{"formula": "Si: the Si(001) surface with 1 B, 1 Ge and 1 Si added, structure 622a3e", "xc": "DFT-r2SCAN", "energy relative to the starting structure [eV]": -0.05}